DFT results

GW (G0W0 from PBE) gives Na2 S1 (#225) (4 GPa) a computed smallest direct gap of 4.704 eV.
GFN1-xTB (tight binding) predicts that HfTi3O8 (C2/m) (+2.4% shear strain between [001] and [010]) has a computed smallest direct gap of 1.403 eV.
GGA-PBE gives Hf2 O10 Ti3 (#166) (with the lattice vectors of Hf2Zr3O10) a computed smallest direct gap of 1.414 eV.
HSE06 gives Ge1 Na6 O8 W1 (#3) a computed smallest direct gap of 4.614 eV.
GFN1-xTB (tight binding) predicts that S1 Se1 Zr1 (#160) (remark: doubtful: it relaxed to a cell whose proportions differ from the given one's by over 8%) has a computed smallest direct gap of 0.512 eV.
rSCAN gives Cu2InGaSe4 (I-4) a computed smallest direct gap of 0.337 eV.
r2SCAN+D3(BJ) gives O4 Si1 Ti1 (#3) (ε_[001] = -1.5%, uniaxial) a computed smallest direct gap of 4.552 eV.
HSE06@PBE gives Mg1 S1 (#186) (ε_biax = +1.5% in the (0001) plane) a computed smallest direct gap of 4.285 eV.